[r2SCAN meta-GGA] NaCaBi (F-43m): formation energy = -0.8 eV per atom
[r2SCAN+rVV10] KAu2AsP2 (C2/c): formation energy = -0.3 eV per atom
[r2SCAN meta-GGA] Pb2ScOsO6 (C2/m): formation energy = -1.9 eV per atom
[r2SCAN meta-GGA] LaCoGa (P4/nmm): formation energy = -0.4 eV per atom
[r2SCAN meta-GGA] NpAu2Si2 (I4/mmm): formation energy = -0.5 eV per atom
[r2SCAN+rVV10] BaMnSb2 (I4/mmm): formation energy = -0.8 eV per atom
[r2SCAN meta-GGA] La2InAlO6 (R-3): formation energy = -3.2 eV per atom
[DFT (PBE)] TaNbBN (Cmcm): formation energy = -0.9 eV per atom
[r2SCAN+rVV10] Cs2LuCrS4 (R-3m): formation energy = -1.6 eV per atom
[r2SCAN+rVV10] Ca3MnAgBi3 (Cc): formation energy = -0.7 eV per atom
[r2SCAN meta-GGA] ScVH4 (I41/amd): formation energy = -0.5 eV per atom
[r2SCAN+rVV10] CsAg2I2Cl (P4/mmm): formation energy = -0.9 eV per atom
[DFT (PBE)] TiW2B4 (Immm), non-spin-polarized: formation energy = -0.7 eV per atom
[r2SCAN+rVV10] NaMgAs (R-3m): formation energy = -0.8 eV per atom
[DFT (PBE)] Ba3AlSe4F (I4/mcm): formation energy = -2.0 eV per atom
[r2SCAN+U] Ra2MnSiO6 (P-3m1): formation energy = -2.8 eV per atom
[DFT (PBE)] CaRu2Os2B4 (P-4): formation energy = -0.3 eV per atom
[r2SCAN meta-GGA] Cr3IrO7F (Amm2): formation energy = -2.0 eV per atom
[r2SCAN meta-GGA] CsLuCd2Te4 (P3m1): formation energy = -1.1 eV per atom
[r2SCAN+rVV10] K4Li3As7Te7O42 (P3): formation energy = -1.4 eV per atom
[r2SCAN+rVV10] Li2V5F12 (R-3): formation energy = -3.0 eV per atom
[r2SCAN+rVV10] Cs2RbInBr6 (Fm-3m): formation energy = -1.6 eV per atom
[r2SCAN meta-GGA] SrCo2ThO6 (P1): formation energy = -2.5 eV per atom
[PBE0] LiLu2O3(OH) (Pm): formation energy = -2.7 eV per atom
[r2SCAN meta-GGA] AlPO4 (Cc): formation energy = -2.9 eV per atom [measured: AlPO4 (phase not stated): formation enthalpy = -1733.8 kJ/mol (single crystal, 298 K)]
[r2SCAN meta-GGA] LiCaClF2 (P4/nmm): formation energy = -3.3 eV per atom
[r2SCAN+U] MnTcO3 (P-1): formation energy = -1.9 eV per atom
[DFT (PBE)] lithium telluride (Li2Te) (P4/nmm): formation energy = -1.0 eV per atom [measured: Li2Te (Fm-3m): formation enthalpy = -85 kcal/mol (298 K)]
[r2SCAN meta-GGA] gallium vanadate (GaVO4) (C2/m): formation energy = -2.3 eV per atom
[DFT (PBE)] Ti3MnN (Pm-3m): formation energy = -0.7 eV per atom
[r2SCAN+rVV10] Rb2LiCrBr6 (P-3m1): formation energy = -1.6 eV per atom
[r2SCAN meta-GGA] CsCuF4 (I4/mcm): formation energy = -2.2 eV per atom